First-principles data

Task: estimate the r²SCAN+U result for AgUF6 (R-3) (remark: the magnetic order is undecided).
Answer: magnetic moment per atom 0.1 μB/atom

Q: What does r²SCAN+rVV10 give for Sr2NiO3Cl (P4/nmm) (remark: the magnetic order is undecided)?
A: The magnetic moment per atom is 0.1 μB/atom.

Task: estimate the DFT-PBE result for NaGaSi2O6 (C2/c).
Answer: magnetic moment per atom 0.0 μB/atom

Q: What does DFT (r2SCAN) give for Rb2VO2(AsO4) (C2)?
A: The magnetic moment per atom is 0.0 μB/atom.

Q: What does DFT (r2SCAN) give for Li2MgSnS4 (Pc)?
A: The magnetic moment per atom is 0.0 μB/atom.

Task: estimate the DFT (r2SCAN) result for KGaF4 (Cmc21).
Answer: magnetic moment per atom 0.0 μB/atom

Q: What does r²SCAN+rVV10 give for Zr5SnSb3 (Cmcm)?
A: The magnetic moment per atom is 0.0 μB/atom.

Q: What does PBE0 give for LiYbAlF6 (P-31c)?
A: The magnetic moment per atom is 0.0 μB/atom.

Q: What does r²SCAN+D4 give for AgBiS2 (silver bismuth disulfide) (C2)?
A: The magnetic moment per atom is 0.0 μB/atom.

Q: What does DFT (r2SCAN) give for MnFeNi2 (P4/mmm)?
A: The magnetic moment per atom is 2.1 μB/atom.

Q: What does r²SCAN+U give for Mn2O3 (dimanganese trioxide) (Iba2)?
A: The magnetic moment per atom is 0.0 μB/atom.

Q: What does HSEsol give for LuYCl3 (C2/m)?
A: The magnetic moment per atom is 0.0 μB/atom.